First-principles data

[r2SCAN+D3(BJ)-ATM] Ba4N2HBr [R-3m], (11-20) surface, 6.0 Å film: electron affinity = 1.3 eV
[optB86b-vdW] (100)-oriented anti-Ruddlesden-Popper Na4OI2 surface, t_film = 11.6 Å: electron affinity = 2.6 eV
[MS0] (100)-oriented AlSiP3 surface [Pnma], t_film = 5.9 Å (remark: doubtful: the cells may differ in a second way, such as a distortion that only some of them made, so their differences needn't come from the stated change): electron affinity = 3.8 eV
[HISS] MgSn3O4, atomically thin sheet: electron affinity = 2.4 eV
[HSE12] ordered In0.75Ga0.25Te0.5Se0.5 [Pm], atomically thin sheet, 2-layer slab (remark: doubtful): electron affinity = 4.2 eV
[SCAN+rVV10] (10-11)-oriented Ba2SeH2 surface [P-3m1], t_film = 6.9 Å: electron affinity = 1.4 eV
[r²SCAN] (100)-oriented CdZn2SSe2 surface [I-4m2], t_film = 10.0 Å: electron affinity = 3.9 eV
[HISS] (001)-oriented NaRuBi2O6 surface [P2_1/c], t_film = 8.0 Å (remark: not the ground state; doubtful: this k-mesh is coarse for a metal): electron affinity = 3.2 eV
[BEEF-vdW] (010)-oriented Ba2SrIn2As4 surface [C2/m], t_film = 8.7 Å: electron affinity = 3.3 eV
[HISS] Pt3SeS5, Al-on-Pt substitution (next to 6 S) in a sheet, substitution level 1/9 (remark: doubtful): electron affinity = 6.2 eV
[PBEsol] SrCF [C2/m], (010) surface, 6.1 Å film: electron affinity = 1.0 eV
[TASK] SnPO3F (stannous monofluorophosphate) [P2_1/c], atomically thin sheet, 1-layer-thick film: electron affinity = 1.4 eV
[GAM] (100)-oriented Cd2ZnTe3 surface [C2], t_film = 13.5 Å: electron affinity = 3.8 eV
[HSE06] Rb4BeP2, (11-20) film, about 9 Å thick (on the ordered crystal's own axes), with Mg for the outermost Be: electron affinity = 2.1 eV
[PBEsol] (010)-oriented CaLaAgTe3 surface [P2_1/m], t_film = 4.3 Å: electron affinity = 3.8 eV
[mBEEF] (010)-oriented Fr2Zn2Te3 surface [C2/m], t_film = 4.5 Å (remark: doubtful: the cells may differ in a second way, such as a distortion that only some of them made, so their differences needn't come from the stated change): electron affinity = 2.2 eV
[r2SCAN+rVV10] (11-20)-oriented ordered Sn0.4Ge0.6Se0.2Te0.8 surface [R3m], t_film = 4.3 Å: electron affinity = 3.9 eV
[HISS+SOC] (100)-oriented ordered Cd0.2Zn0.8Te surface [I-4], t_film = 9.7 Å: electron affinity = 3.6 eV
[r2SCAN+D3(BJ)] SrO3 [Aea2], (100) surface, 17.6 Å film: electron affinity = 1.5 eV
[HSE12] (100)-oriented ordered PbSe0.4Te0.6 surface [I4/mmm], t_film = 4.5 Å: electron affinity = 3.2 eV
[r2SCAN+SOC] (10-10)-oriented Ga5AlN3As3 surface [P31m], t_film = 10.7 Å: electron affinity = 4.3 eV
[PBEsol] (010)-oriented ordered Sc0.75Ga0.25N surface [C2/m], t_film = 6.2 Å: electron affinity = 2.6 eV
[LDA] (001)-oriented IrAsTe surface [P2_1/c], t_film = 15.5 Å: electron affinity = 4.8 eV
[HSE06] Cs2AuH5 [I4mm], (100) surface, 15.5 Å film: electron affinity = 1.3 eV